First-principles data

Calculations on Sc$_{5}$AgAu$_{4}$ [P4/mmm] with DFT (r2SCAN) yield a plasma frequency of 5.27 eV, a rms Fermi velocity of 5.88 ×10⁵ m/s, a resistivity times mean free path of 10.7 ×10⁻¹⁶ Ω m², a lowest plasma frequency of 4.63 eV, a highest plasma frequency of 5.57 eV and a resistivity times mean free path along best axis of 9.68 ×10⁻¹⁶ Ω m². Calculations on Pd$_{3}$Ge [I4/mcm] with DFT (r2SCAN) yield a plasma frequency of 2.21 eV, a rms Fermi velocity of 4.14 ×10⁵ m/s, a resistivity times mean free path of 46.4 ×10⁻¹⁶ Ω m², a lowest plasma frequency of 2.08 eV, a highest plasma frequency of 2.27 eV and a resistivity times mean free path along best axis of 41.5 ×10⁻¹⁶ Ω m². With DFT (r2SCAN), we obtain for MgCo$_{4}$Si$_{6}$ [I$\bar{4}$2m] a plasma frequency of 3.05 eV, a rms Fermi velocity of 5.20 ×10⁵ m/s, a resistivity times mean free path of 29.5 ×10⁻¹⁶ Ω m², a lowest plasma frequency of 1.79 eV, a highest plasma frequency of 3.52 eV and a resistivity times mean free path along best axis of 22.5 ×10⁻¹⁶ Ω m². Calculations on Lu4PdGa12 [Im-3m] with DFT (r2SCAN) yield a plasma frequency of 3.46 eV, a rms Fermi velocity of 6.63 ×10⁵ m/s and a resistivity times mean free path of 29.8 ×10⁻¹⁶ Ω m². With DFT (r2SCAN), we obtain for Ca$_{2}$Pt$_{4}$Al$_{3}$Si [P$\bar{4}$m2] a plasma frequency of 3.88 eV, a rms Fermi velocity of 4.95 ×10⁵ m/s, a resistivity times mean free path of 17.0 ×10⁻¹⁶ Ω m², a lowest plasma frequency of 2.83 eV, a highest plasma frequency of 4.31 eV and a resistivity times mean free path along best axis of 13.8 ×10⁻¹⁶ Ω m². With DFT (r2SCAN), we obtain for LaScNi$_{2}$As$_{2}$ [P$\bar{3}$m1] a plasma frequency of 2.60 eV, a rms Fermi velocity of 4.14 ×10⁵ m/s, a resistivity times mean free path of 32.2 ×10⁻¹⁶ Ω m², a lowest plasma frequency of 2.55 eV, a highest plasma frequency of 2.70 eV and a resistivity times mean free path along best axis of 27.6 ×10⁻¹⁶ Ω m². Calculations on NbFeAl$_{2}$ [P4/mmm] with DFT (r2SCAN) yield a plasma frequency of 3.86 eV, a rms Fermi velocity of 4.06 ×10⁵ m/s, a resistivity times mean free path of 15.6 ×10⁻¹⁶ Ω m², a lowest plasma frequency of 2.91 eV, a highest plasma frequency of 4.26 eV and a resistivity times mean free path along best axis of 13.2 ×10⁻¹⁶ Ω m². With DFT (r2SCAN), we obtain for MnFe$_{2}$Rh$_{3}$ [P4/mmm] a plasma frequency of 4.80 eV, a rms Fermi velocity of 7.82 ×10⁵ m/s, a resistivity times mean free path of 20.0 ×10⁻¹⁶ Ω m², a lowest plasma frequency of 4.61 eV, a highest plasma frequency of 4.90 eV and a resistivity times mean free path along best axis of 19.0 ×10⁻¹⁶ Ω m². Calculations on MoPt$_{2}$ [Cmcm] with DFT (r2SCAN) yield a plasma frequency of 4.18 eV, a rms Fermi velocity of 4.71 ×10⁵ m/s, a resistivity times mean free path of 14.5 ×10⁻¹⁶ Ω m², a lowest plasma frequency of 2.93 eV, a highest plasma frequency of 5.66 eV and a resistivity times mean free path along best axis of 8.56 ×10⁻¹⁶ Ω m². With r2SCAN+rVV10, we obtain for Ni2RhTe6 [P-31m] a plasma frequency of 4.26 eV, a rms Fermi velocity of 6.60 ×10⁵ m/s, a resistivity times mean free path of 19.5 ×10⁻¹⁶ Ω m², a lowest plasma frequency of 3.56 eV, a highest plasma frequency of 4.57 eV and a resistivity times mean free path along best axis of 17.4 ×10⁻¹⁶ Ω m². Calculations on LaCu$_{3}$ [Pmmn] with DFT (r2SCAN) yield a plasma frequency of 3.56 eV, a rms Fermi velocity of 3.84 ×10⁵ m/s, a resistivity times mean free path of 16.4 ×10⁻¹⁶ Ω m², a lowest plasma frequency of 2.25 eV, a highest plasma frequency of 4.14 eV and a resistivity times mean free path along best axis of 12.8 ×10⁻¹⁶ Ω m². With DFT (r2SCAN), we obtain for Mg$_{2}$Pd$_{3}$Bi$_{2}$ [R3m] a plasma frequency of 5.03 eV, a rms Fermi velocity of 7.31 ×10⁵ m/s, a resistivity times mean free path of 14.5 ×10⁻¹⁶ Ω m², a lowest plasma frequency of 4.93 eV, a highest plasma frequency of 5.07 eV and a resistivity times mean free path along best axis of 14.1 ×10⁻¹⁶ Ω m². With DFT (r2SCAN), we obtain for CaRhBN [P4/nmm] a plasma frequency of 4.81 eV, a rms Fermi velocity of 7.10 ×10⁵ m/s, a resistivity times mean free path of 16.0 ×10⁻¹⁶ Ω m², a lowest plasma frequency of 0.52 eV, a highest plasma frequency of 5.88 eV and a resistivity times mean free path along best axis of 10.7 ×10⁻¹⁶ Ω m². Calculations on V$_{6}$Rh$_{5}$Pt [Immm] with DFT (r2SCAN) yield a plasma frequency of 3.85 eV, a rms Fermi velocity of 3.15 ×10⁵ m/s, a resistivity times mean free path of 12.1 ×10⁻¹⁶ Ω m², a lowest plasma frequency of 3.70 eV, a highest plasma frequency of 4.10 eV and a resistivity times mean free path along best axis of 11.5 ×10⁻¹⁶ Ω m². Calculations on LaSc$_{2}$O$_{2}$N [P$\bar{3}$m1] with DFT (r2SCAN) yield a plasma frequency of 3.68 eV, a rms Fermi velocity of 6.35 ×10⁵ m/s, a resistivity times mean free path of 24.4 ×10⁻¹⁶ Ω m², a lowest plasma frequency of 2.81 eV, a highest plasma frequency of 4.04 eV and a resistivity times mean free path along best axis of 21.4 ×10⁻¹⁶ Ω m². Calculations on Y$_{8}$InAl$_{2}$ [Immm] with DFT (r2SCAN) yield a plasma frequency of 1.32 eV, a rms Fermi velocity of 1.57 ×10⁵ m/s, a resistivity times mean free path of 50.3 ×10⁻¹⁶ Ω m², a lowest plasma frequency of 0.78 eV, a highest plasma frequency of 1.68 eV and a resistivity times mean free path along best axis of 36.4 ×10⁻¹⁶ Ω m².